First-principles data

r²SCAN-D4//PBE0-D3(BJ) gives the gas-phase reaction TeH(NHMe) → TeH + NHMe (remark: not checked against measurements; spin-orbit coupling is treated only roughly) a bond dissociation enthalpy at 298 K of 169.6 kJ/mol.
ωB97M-V//PBE0-D3(BJ) predicts that the gas-phase reaction SO2Cl2 → SOCl2 + O (remark: not checked against measurements) has a bond dissociation enthalpy at 298 K of 389.7 kJ/mol, a Gibbs energy of reaction at 298 K and 1 bar of 343 kJ/mol, a Gibbs energy of reaction at 500 K and 1 bar of 311 kJ/mol and a Gibbs energy of reaction at 700 K and 1 bar of 279 kJ/mol.
ωB97M-V//PBE0-D3(BJ) gives the gas-phase reaction Rh(thd)3 → Rh(thd)2 + thd (thd: 2,2,6,6-tetramethyl-3,5-heptanedionato) (remark: not checked against measurements) a bond dissociation enthalpy at 298 K of 307.3 kJ/mol, a Gibbs energy of reaction at 298 K and 1 bar of 229 kJ/mol, a Gibbs energy of reaction at 500 K and 1 bar of 175 kJ/mol and a Gibbs energy of reaction at 700 K and 1 bar of 121 kJ/mol.
ωB97M-V//PBE0-D3(BJ) gives the gas-phase reaction Y(NEt2)3 → Y(NEt2)2 + NEt2 (remark: not checked against measurements) a bond dissociation enthalpy at 298 K of 369.9 kJ/mol, a Gibbs energy of reaction at 298 K and 1 bar of 305 kJ/mol, a Gibbs energy of reaction at 500 K and 1 bar of 260 kJ/mol and a Gibbs energy of reaction at 700 K and 1 bar of 216 kJ/mol.
r²SCAN-D4//PBE0-D3(BJ) predicts that the gas-phase reaction CoCp(CO)(PF3) → CoCp(PF3) + CO (remark: this method missed its lab check) has a bond dissociation enthalpy at 298 K of 202.8 kJ/mol.
PBE0-D3(BJ) predicts that the gas-phase reaction B(OH)3 → B(OH)2 + OH (remark: not checked against measurements) has a bond dissociation enthalpy at 298 K of 596.8 kJ/mol and a reaction entropy at 298 K and 1 bar of 167 J/(mol K).
r²SCAN-D4//PBE0-D3(BJ) gives the gas-phase reaction InBr → In + Br (remark: not checked against measurements; spin-orbit coupling is treated only roughly) a bond dissociation enthalpy at 298 K of 379.5 kJ/mol.
ωB97M-V//PBE0-D3(BJ) gives the gas-phase reaction ZrMe(OMe)3 → Zr(OMe)3 + Me (remark: not checked against measurements) a bond dissociation enthalpy at 298 K of 301.5 kJ/mol, a Gibbs energy of reaction at 298 K and 1 bar of 252 kJ/mol, a Gibbs energy of reaction at 500 K and 1 bar of 218 kJ/mol and a Gibbs energy of reaction at 700 K and 1 bar of 183 kJ/mol.
ωB97M(2)//PBE0-D3(BJ) predicts that the gas-phase reaction Mo(NtBu)2(NH2)2 → Mo(NtBu)2(NH2) + NH2 (remark: not checked against measurements) has a bond dissociation enthalpy at 298 K of 357.3 kJ/mol.
ωB97M(2)//PBE0-D3(BJ) predicts that the gas-phase reaction HfI3 → HfI2 + I (remark: not checked against measurements) has a bond dissociation enthalpy at 298 K of 356.4 kJ/mol.
CCSD(T)//PBE0-D3(BJ) predicts that the gas-phase reaction SnMe3(NC4H8) → SnMe3 + NC4H8 (NC4H8: pyrrolidino) (remark: not checked against measurements) has a bond dissociation enthalpy at 298 K of 270.6 kJ/mol.
r²SCAN-D4//PBE0-D3(BJ) gives the gas-phase reaction BiMe2(OtBu) → BiMe2 + OtBu (remark: not checked against measurements) a bond dissociation enthalpy at 298 K of 243.2 kJ/mol.
r²SCAN-D4//PBE0-D3(BJ) gives the gas-phase reaction GeH3F → GeH2F + H a bond dissociation enthalpy at 298 K of 340.9 kJ/mol.
CCSD(T)//PBE0-D3(BJ) predicts that the gas-phase reaction GeF4(NMe3) → GeF4 + NMe3 (remark: not checked against measurements) has a bond dissociation enthalpy at 298 K of 94.6 kJ/mol.
PBE0-D3(BJ) predicts that the gas-phase reaction SnH2(NMe2)2 → SnH(NMe2)2 + H has a bond dissociation enthalpy at 298 K of 275.6 kJ/mol and a reaction entropy at 298 K and 1 bar of 123 J/(mol K).
CCSD(T)//PBE0-D3(BJ) predicts that the gas-phase reaction Ir(iPr-amd)(CO)2 → Ir(CO)2 + iPr-amd (iPr-amd: N,N'-diisopropylacetamidinato) (remark: not checked against measurements; spin-orbit coupling is treated only roughly) has a bond dissociation enthalpy at 298 K of 441.1 kJ/mol.
PBE0-D3(BJ) predicts that the gas-phase reaction InH2(tBu) → InH2 + tBu (remark: not checked against measurements) has a bond dissociation enthalpy at 298 K of 200.2 kJ/mol and a reaction entropy at 298 K and 1 bar of 164 J/(mol K).
PBE0-D3(BJ) predicts that the gas-phase reaction AlCl3(NCMe) → AlCl3 + MeCN (NCMe: acetonitrile) (remark: this method missed its lab check) has a bond dissociation enthalpy at 298 K of 121.1 kJ/mol and a reaction entropy at 298 K and 1 bar of 140 J/(mol K).
PBE0-D3(BJ) predicts that the gas-phase reaction PMe2(NH2) → PMe2 + NH2 (remark: not checked against measurements) has a bond dissociation enthalpy at 298 K of 329.0 kJ/mol and a reaction entropy at 298 K and 1 bar of 160 J/(mol K).
ωB97M(2)//PBE0-D3(BJ) gives the gas-phase reaction GaCpMe2 → GaCpMe + Me (remark: not checked against measurements) a bond dissociation enthalpy at 298 K of 312.0 kJ/mol.
ωB97M(2)//PBE0-D3(BJ) gives the gas-phase reaction Pd(iPrCp)2 → Pd(iPrCp) + iPrCp (remark: not checked against measurements; a ground state's spin is unsure) a bond dissociation enthalpy at 298 K of 271.4 kJ/mol.
PBE0-D3(BJ) gives the gas-phase reaction YCp2(iBu) → YCp2 + iBu (remark: not checked against measurements) a bond dissociation enthalpy at 298 K of 275.4 kJ/mol and a reaction entropy at 298 K and 1 bar of 216 J/(mol K).
PBE0-D3(BJ) gives the gas-phase reaction WF3(OH)3 → WF3(OH)2 + OH (remark: not checked against measurements) a bond dissociation enthalpy at 298 K of 355.5 kJ/mol and a reaction entropy at 298 K and 1 bar of 171 J/(mol K).
ωB97M(2)//PBE0-D3(BJ) predicts that the gas-phase reaction GeH2I2 → GeH2I + I has a bond dissociation enthalpy at 298 K of 266.6 kJ/mol.